* cubic Pd3V (space group Pm-3m, #221), uniaxial strain ∥ [001]: +1.5%: WC (remark: doubtful) mean carrier speed at the Fermi energy 2.088 10⁵ m/s
* cubic MoTa (space group Fd-3m, #227), using the WMo cell parameters: r2SCAN+SOC (remark: doubtful) mean carrier speed at the Fermi energy 7.177 10⁵ m/s